Computed values

SrLi2SiO4 in I-42m, No. 121, neutral antisite Si on the Li sublattice, 32-atom cell, from the pure elements by PBEsol → formation enthalpy 5.14 eV
Ti3V2CN4 in I4mm, neutral Ti vacancy (site 3 of 3), 50-atom cell, from the pure elements by PET-MAD-S 1.6 (machine-learned potential) → formation enthalpy 3.81 eV
WTiB2 in Amm2, No. 38, neutral vacant B site (site 1 of 2), 28-atom cell, from the pure elements by r²SCAN+SOC → formation enthalpy 3.01 eV
TaTi2Sb in P4_2/mmc, No. 131, neutral antisite Sb on the Ta sublattice, 32-atom cell, from the pure elements by HSE06 (remark: doubtful: it includes the strain energy of another functional's geometry) → formation enthalpy -0.30 eV
In5Ga2P5As2 in Cm, neutral Ga-on-In antisite (site 3 of 5), 42-atom cell, from the pure elements by PBEsol (remark: doubtful: it relaxed to a cell whose proportions differ from the given one's by over 8%) → formation enthalpy -0.27 eV
LaMgSb2 in P4/nmm, No. 129, neutral vacant Sb site (4-fold site), 32-atom cell, from the pure elements by PET-OMat-S (machine-learned potential) → formation enthalpy 2.31 eV
ThS2 in Fm-3m, No. 225, neutral vacant Th site, 48-atom cell, S-rich by HSE06 (remark: doubtful: it includes the strain energy of another functional's geometry) → formation enthalpy 5.93 eV
Ga6RhLa in P4/mmm, No. 123, neutral interstitial Ar atom, 32-atom cell, from the pure elements by r²SCAN+SOC (remark: doubtful: it includes the strain energy of another functional's geometry) → formation enthalpy 6.01 eV